Calculations on the (101) surface plane of CaAgAs in Pnma with r²SCAN yield a surface energy of 0.81 J/m². Calculations on K2ZrV2O8 in P-3 with r2SCAN+U yield an energy of formation of -2.74 eV per atom. With r²SCAN, we obtain for the (112) surface plane of Tl2SeBr2Cl4 in I4/m a surface energy of 0.10 J/m². Calculations on Be2SnSiSb4 in I-4 with r²SCAN yield a lattice thermal conductivity along a at 300 K by the Boltzmann equation in r2SCAN of 27.14 W/(m K), a lattice thermal conductivity along b at 300 K by the Boltzmann equation in r2SCAN of 27.14 W/(m K), a lattice thermal conductivity along c at 300 K by the Boltzmann equation in r2SCAN of 22.98 W/(m K), a free path beyond which half of the heat is carried at 300 K by the Boltzmann equation in r2SCAN of 392.5 nm, a mean lattice thermal conductivity with one isotope of each element at 300 K by the Boltzmann equation in r2SCAN of 26.89 W/(m K) and a share of the heat-carrying phonons' scattering that is by four-phonon collisions at 300 K by the Boltzmann equation in r2SCAN of 7.6 %. Calculations on cristobalite-like GeSe2 in I-42d with r2SCAN+rVV10 yield a bulk modulus of 23 GPa. Calculations on Sc5Zn2Sb in Cmcm (gap: HSE06, wavelength: 365, period: 100, width: 30, height: 150) with r2SCAN, with independent particles yield a film's refractive index n at 365 nm of 2.28 and a film's extinction coefficient k at 365 nm of 1.87. With HSE06, we obtain for InAsO3 in Pnma a calculated least direct gap of 3.47 eV. Calculations on Y8As3S4 in C2/m with phonons alone in r2SCAN, at 300 K yield a mean free path of electrons at 300 K in r2SCAN of 7.6 nm. Calculations on GaRuO4 in P21/c with harmonic phonons in HSE06 (as a correction to r2SCAN's, with PBEsol+U's Born charges) yield a root-mean-square displacement of Ga along one axis at 298 K by HSE06 of 0.065 Å and a mean frequency of Ga's vibrations by HSE06 of 211 cm⁻¹. With AMSET without the carriers' screening of phonons (r2SCAN's bands fitted to HSE06's, with spin-orbit coupling), we obtain for Mg3ZnS4 in Pmn21 (temperature: 900, bands: hse06, carriers: electrons, doping: 19) a mobility of electrons at 900 K by AMSET of 25 cm²/(V s), a mobility of electrons at 900 K by AMSET along the second-best axis of 25 cm²/(V s), a share of polar phonons in the pure crystal's scattering of electrons at 900 K of 94 %, a rate at which polar phonons scatter electrons in the pure crystal at 900 K of 232.8 per ps, a mobility with 10¹⁹ electrons per cm³ at 900 K by AMSET of 21 cm²/(V s) and a conductivity with 10¹⁹ electrons per cm³ at 900 K by AMSET of 34 S/cm. Calculations on PtGeS in Pca21 with HSE06 yield a calculated least direct gap of 1.96 eV. With r²SCAN, we obtain for Ti5Be3 in P4/mmm a bulk modulus of 125 GPa. With r²SCAN, we obtain for Nb5InC2 in Immm a density of 8.25 g/cm³, an energy above competing phases of 181 meV/atom, a cohesive energy of 6.53 eV/atom and a states at Fermi level of 0.37 per eV per atom. Calculations on Rh5Pt4 in I4/mmm with r²SCAN yield a density of 16.58 g/cm³, an energy above competing phases of 5 meV/atom, a cohesive energy of 5.57 eV/atom and a states at Fermi level of 1.60 per eV per atom. With HSE06, we obtain for Na5InO4 in Pmmn (remark: without LO-TO splitting) a top optical phonon of 579 cm⁻¹. With r2SCAN+rVV10, we obtain for Bi2Te2S in R-3m a lattice thermal conductivity along a at 300 K by the Boltzmann equation in r2SCAN of 2.72 W/(m K), a lattice thermal conductivity along b at 300 K by the Boltzmann equation in r2SCAN of 2.72 W/(m K), a lattice thermal conductivity along c at 300 K by the Boltzmann equation in r2SCAN of 0.77 W/(m K), a free path beyond which half of the heat is carried at 300 K by the Boltzmann equation in r2SCAN of 32.4 nm, a mean lattice thermal conductivity with one isotope of each element at 300 K by the Boltzmann equation in r2SCAN of 2.08 W/(m K) and a share of the heat-carrying phonons' scattering that is by four-phonon collisions at 300 K by the Boltzmann equation in r2SCAN of 10.5 %. Calculations on Cu2AlS3 in Cc with r²SCAN yield a free path beyond which half of the heat is carried at 300 K by the Boltzmann equation in r2SCAN of 186.7 nm and a share of the heat-carrying phonons' scattering that is by four-phonon collisions at 300 K by the Boltzmann equation in r2SCAN of 13.3 %. With r2SCAN+rVV10, we obtain for CdZn2Se3 in Cc a largest acousto-optic figure of merit for longitudinal sound of 8.65 10⁻¹⁵ s³/kg, a largest Brillouin figure n⁷p²/ρv of 22.1 10⁻⁹ m² s/kg, a change of the mean refractive index with pressure of -3.83 10⁻³ per GPa and a largest stress-optic coefficient of 26.2 per TPa. Calculations on AgAlGeO4 in R3c with r²SCAN yield a largest coupling of a longitudinal thickness vibration of 3.9 %, a largest longitudinal piezoelectric strain coefficient of 5.8 pC/N, a largest longitudinal piezoelectric stress coefficient of 0.43 C/m², a largest transverse coefficient e31,f of a clamped film of 0.29 C/m², a largest longitudinal piezoelectric voltage coefficient of 128.9 mV m/N and a largest harvesting figure e31,f²/ε of 2.3 GPa. With HSE06+D3, we obtain for ordered Cd0.8Zn0.2S in R3m a calculated least direct gap of 2.28 eV, a density of 4.79 g/cm³ and an energy above competing phases of 20 meV/atom. Calculations on Ba2Ag2Se3 in C2/m with r2SCAN+rVV10 yield a density of 6.15 g/cm³, an energy above competing phases of 24 meV/atom and a cohesive energy of 4.11 eV/atom. Calculations on Nb3Ni in Pm-3n with r²SCAN yield a net moment of 0.00 μB per atom. With r²SCAN, we obtain for the (103) surface plane of SrGa3Ge in I4mm a surface energy of 0.63 J/m². With r²SCAN, we obtain for the (011) surface plane of Sc2SeS2 in Immm an ionization potential of 6.22 eV. Calculations on In5As3S3 in Pmm2 with r²SCAN yield an energy of formation of -0.52 eV per atom. With the Bethe-Salpeter equation (on r2SCAN's bands), we obtain for SrGa12O19 in P63/mmc a binding energy of the lowest singlet exciton by the Bethe-Salpeter equation of 0.231 eV and a separation of the lowest singlet from the first that isn't dark of 217 meV. With r2SCAN+rVV10, we obtain for the (011) surface plane of SrCaAl2Si2N6 in P1 a surface energy of 1.99 J/m². Calculations on LaTiSbO6 in P312 (temperature: 300) with Boltzmann equation in PET-MAD, on a structure that the potential relaxed and DFT didn't yield a share of the lattice thermal conductivity that is tunnelling between modes at 300 K by the Boltzmann equation in a learned potential of 4.22 %, a share of the heat-carrying phonons' scattering that is by four-phonon collisions at 300 K by the Boltzmann equation in a learned potential of 7.0 %, a free path beyond which half of the heat is carried at 300 K by the Boltzmann equation in a learned potential of 27.9 nm, a lattice thermal conductivity along a at 300 K by the Boltzmann equation in a learned potential of 6.36 W/(m K), a lattice thermal conductivity along b at 300 K by the Boltzmann equation in a learned potential of 6.36 W/(m K) and a lattice thermal conductivity along c at 300 K by the Boltzmann equation in a learned potential of 5.05 W/(m K). With r2SCAN+rVV10, we obtain for the (001) surface plane of Sb5Se5S2 in C2/m a surface energy of 0.24 J/m². With r2SCAN+rVV10, we obtain for Mg2P2Se6 in R-3 an energy of formation of -0.73 eV per atom. Calculations on rock-salt ScSe with r2SCAN with the coupling to phonons yield a Sommerfeld coefficient γ in r2SCAN of 6.94 mJ/(mol K²). With HSE06, we obtain for Pb5Zr3Ti2O15 in Cm a calculated least direct gap of 3.86 eV.